First-principles data

Calculations on the neutral palladium vacancy (VPd) (site 3 of 3) in Ca2Pd3AuSi4 (space group P-4m2) (supercell of 40 atoms) with HISS yield a density of states within about 0.4 eV of the Fermi level of 0.362 states/eV per atom.
With PBEsol, we obtain for a fluorine substitutional on boron (F_B) in V3B2 (space group P4/mbm) (1 in every 12 substituted) a density of states within about 0.4 eV of the Fermi level of 0.412 states/eV per atom.
With LDA, we obtain for Mg7In2Ga2 (space group C2/m) a density of states within about 0.4 eV of the Fermi level of 0.352 states/eV per atom.
With r2SCAN, we obtain for In3GaBi4 (space group P-43m) a density of states within about 0.4 eV of the Fermi level of 0.419 states/eV per atom.
With WC, we obtain for Li2Cd2Ag (space group P4/m) a density of states within about 0.4 eV of the Fermi level of 0.308 states/eV per atom.
With LDA, we obtain for a zinc substitutional on palladium (ZnPd) in PdSn5 (space group Fmmm) (1 in every 4 substituted) a density of states within about 0.4 eV of the Fermi level of 0.448 states/eV per atom.
Calculations on a sodium substitutional on nickel (NaNi) in Cu3Au-type PtNi3 (1 in every 24 substituted) with PBEsol yield a density of states within about 0.4 eV of the Fermi level of 1.460 states/eV per atom, a spin polarisation near the Fermi level of -50.49 %, a net spin moment of the cell of 18.15 μB and a largest spin moment on one atom of 0.825 μB.
Calculations on the neutral titanium vacancy (VTi) (next to 2 C and 4 N) in HfTi3C2N2 (space group Pmmm) (supercell of 32 atoms) with r2SCAN yield a density of states within about 0.4 eV of the Fermi level of 0.232 states/eV per atom.
With rMS-RPBEl, we obtain for MnRhP (space group Pnma) a density of states within about 0.4 eV of the Fermi level of 0.299 states/eV per atom, a spin polarisation near the Fermi level of -32.20 % and a largest spin moment on one atom of 3.299 μB.
Calculations on a cobalt substitutional on platinum (CoPt) in PdPtGe (space group I-4m2) (dopant: Co, 25%) with BLYP yield a density of states within about 0.4 eV of the Fermi level of 0.399 states/eV per atom.
Calculations on Nb2CSb (space group R-3m) with r2SCAN yield a density of states within about 0.4 eV of the Fermi level of 0.619 states/eV per atom.
With r2SCAN, we obtain for a neutral palladium-on-antimony antisite (PdSb) (5-fold site) in La2Pd4Sb3As (space group P-4m2) (supercell of 30 atoms) a density of states within about 0.4 eV of the Fermi level of 0.452 states/eV per atom.
With PBEsol, we obtain for a neutral La-on-Rh antisite in La5Rh2Ge (space group Fmmm) (32-atom cell) a density of states within about 0.4 eV of the Fermi level of 0.989 states/eV per atom.
Calculations on Sn substituting for Ge (next to 3 Ir) in Mg4IrPdGe2 (space group P-6m2) (12.5% Sn) with PBEsol yield a density of states within about 0.4 eV of the Fermi level of 0.204 states/eV per atom.
With r2SCAN, we obtain for a neutral Cu vacancy (site 1 of 2) in YPd6Cu6 (space group C2/m) (26-atom cell) a density of states within about 0.4 eV of the Fermi level of 0.312 states/eV per atom.
With r²SCAN+rVV10+SOC, we obtain for Zn substituting for Ag in CaYAgCu (space group F-43m) (1 in 8) a density of states within about 0.4 eV of the Fermi level of 0.660 states/eV per atom.
Calculations on the neutral sulfur vacancy (Vac_S) (next to 2 Ti and 1 V) in V2TiMoS8 (space group Pmm2) (supercell of 24 atoms) with SCAN+rVV10 yield a density of states within about 0.4 eV of the Fermi level of 0.358 states/eV per atom, a spin polarisation near the Fermi level of -5.83 %, a net spin moment of the cell of 3.14 μB and a largest spin moment on one atom of 0.990 μB.
Calculations on neutral lithium at an interstitial site (Li_i) in trigonal gadolinium(III) hydride (supercell of 24 atoms) with PBEsol yield a density of states within about 0.4 eV of the Fermi level of 0.333 states/eV per atom, a net spin moment of the cell of 41.82 μB and a largest spin moment on one atom of 6.786 μB.
With HISS, we obtain for the (11-20) surface of NiAs-type cobalt monoantimonide (3.8 Å thick film) a density of states within about 0.4 eV of the Fermi level of 0.376 states/eV per atom, a spin polarisation near the Fermi level of 48.35 % and a largest spin moment on one atom of 1.875 μB.
With mBEEF, we obtain for a neutral indium-on-iridium antisite (InIr) in Ti2Ir2In (space group P4/mbm) (supercell of 40 atoms) a density of states within about 0.4 eV of the Fermi level of 0.533 states/eV per atom.
With HSE06, we obtain for a zinc substitutional on copper (ZnCu) in Sc2CuSi3 (space group Fmmm) (1 in every 6 substituted) a density of states within about 0.4 eV of the Fermi level of 0.246 states/eV per atom.
Calculations on neutral hydrogen at an interstitial site (H_i) in La8SiGe5 (space group I-4) (supercell of 28 atoms) with LDA (remark: doubtful: the average over energy may be far from the value at the Fermi level itself, and can even change the other way) yield a density of states within about 0.4 eV of the Fermi level of 0.637 states/eV per atom.
With r2SCAN, we obtain for the neutral hafnium vacancy (VHf) in HfAlC2 (space group P4/mmm) (supercell of 32 atoms) a density of states within about 0.4 eV of the Fermi level of 0.512 states/eV per atom.
With vdW-DF2, we obtain for the neutral gold vacancy (VAu) (site 4 of 5) in Au14AgAl (space group P4/mmm) (supercell of 32 atoms) a density of states within about 0.4 eV of the Fermi level of 0.286 states/eV per atom.